DFT results

tetragonal ZnP2, at 300 K | DFT-r2SCAN | phonon frequency at which cumulative κ_lat reaches 50% of the total: 43 cm-1 | phonon frequency at which cumulative κ_lat reaches 90% of the total: 84 cm-1
F1 Mo2 O7 Sc1 (space group P2/c), mobile holes (h⁺) | HSE06 + spin-orbit coupling | peak relaxation-time-normalized power factor at 300 K: 11 ×10¹⁰ W/(m K² s) | peak relaxation-time-normalized power factor at 600 K: 28 ×10¹⁰ W/(m K² s) | peak relaxation-time-normalized power factor at 900 K: 42 ×10¹⁰ W/(m K² s)
CuCrGeS4 (space group Imma), at 300 K | DFT-r2SCAN | lattice contribution to the thermal conductivity parallel to a: 9.1 W/(m·K) | κL,b: 9.1 W/(m·K) | phonon thermal conductivity parallel to c: 9.2 W/(m·K)
Ba2 O8 Pt3 (space group R-3m), at 600 K | DFT-r2SCAN | lattice contribution to the thermal conductivity parallel to a: 6.8 W/(m·K) | κL,b: 6.8 W/(m·K) | phonon thermal conductivity parallel to c: 3.9 W/(m·K)
ordered ZnSe0.8S0.2 (space group P3m1) | r2SCAN + spin-orbit coupling | Seebeck coefficient S (undoped, DOS scattering, 900 K): -1006 μV K⁻¹
ordered MgTe0.25Se0.75 (space group R3m), mobile holes (h⁺) | HSE06 + spin-orbit coupling | thermopower S with 1e+18 carriers/cm³ at 300 K: 446 μV K⁻¹ | thermopower S with 1e+19 carriers/cm³ at 300 K: 248 μV K⁻¹ | thermopower S with 1e+20 carriers/cm³ at 300 K: 67 μV K⁻¹ | thermopower S with 1e+21 carriers/cm³ at 300 K: 20 μV K⁻¹
Ga1 S3 Sb1 (space group Pnma), mobile holes (h⁺) | HSE06 + spin-orbit coupling | thermopower S with 1e+18 carriers/cm³ at 900 K: 772 μV K⁻¹ | thermopower S with 1e+19 carriers/cm³ at 900 K: 574 μV K⁻¹ | thermopower S with 1e+20 carriers/cm³ at 900 K: 376 μV K⁻¹ | thermopower S with 1e+21 carriers/cm³ at 900 K: 178 μV K⁻¹
Ba1 Se2 (space group C2/c) | DFT-r2SCAN | one-dimensional root-mean-square displacement of selenium at 0 K: 5.0 pm | one-dimensional root-mean-square displacement of selenium at 300 K: 13.4 pm | one-dimensional root-mean-square displacement of barium at 0 K: 4.2 pm | one-dimensional root-mean-square displacement of barium at 300 K: 12.5 pm
MgNb4O10 (space group P1), at 600 K | DFT-r2SCAN | phononic part of the thermal conductivity: 3.2 W/(m·K) | isotopically pure lattice thermal conductivity: 3.2 W/(m·K) | κ_lat (grain size 100 nm): 2.6 W/(m·K) | lattice contribution to the thermal diffusivity: 1.0 mm²/s | constant-volume volumetric heat capacity ρc_v: 3.23 MJ/(m³ K) | heat-capacity-weighted anharmonic phonon linewidth as a percentage of frequency: 3.8
Ag1 F6 Mg1 (space group P-1) | r2SCAN and HSE06 | εs: 6
Tl2B2Se7 (space group C2/c), at 300 K | r2SCAN+rVV10 | phononic part of the thermal conductivity: 0.59 W/(m·K) | isotopically pure lattice thermal conductivity: 0.60 W/(m·K) | κ_lat (grain size 100 nm): 0.49 W/(m·K) | lattice contribution to the thermal diffusivity: 0.41 mm²/s | constant-volume volumetric heat capacity ρc_v: 1.43 MJ/(m³ K) | heat-capacity-weighted anharmonic phonon linewidth as a percentage of frequency: 3.2
Cu2 O2 S1 Se1 Y2 (space group P4mm), electron carriers | HSE06 + spin-orbit coupling | thermopower S with 1e+18 carriers/cm³ at 600 K: -455 μV K⁻¹ | thermopower S with 1e+19 carriers/cm³ at 600 K: -262 μV K⁻¹ | thermopower S with 1e+20 carriers/cm³ at 600 K: -106 μV K⁻¹
ordered Cd0.6Zn0.4Te0.2Se0.8 (space group Imm2), at 300 K | r2SCAN+rVV10 | 50% quantile of the κL-weighted phonon frequency distribution for a 100 nm grain size: 37 cm-1 | 90% quantile of the κL-weighted phonon frequency distribution for a 100 nm grain size: 103 cm-1
PbB2O3F2 (space group P31m), at 600 K | DFT-r2SCAN | v_median of heat carriers along the axis of smallest κ: 2.2 km s⁻¹ | median τ of heat-carrying phonons along the direction of lowest κ: 21 ps
Co1 F6 Sn1 (space group R-3) | DFT-HSE06 | electronic contribution to the dielectric constant: 2.20 | index of refraction: 1.48 | refractive index anisotropy (Δn): 0.009 | sub-bandgap reflectance: 0.038 | electronic polarizability αe: 7.31 Å³ per formula unit
Ba2 O2 Se1 Te1 Zn2 (space group P3m1), electron carriers | HSE06 + spin-orbit coupling | thermopower S with 1e+18 carriers/cm³ at 900 K: -489 μV K⁻¹ | thermopower S with 1e+19 carriers/cm³ at 900 K: -293 μV K⁻¹ | thermopower S with 1e+20 carriers/cm³ at 900 K: -110 μV K⁻¹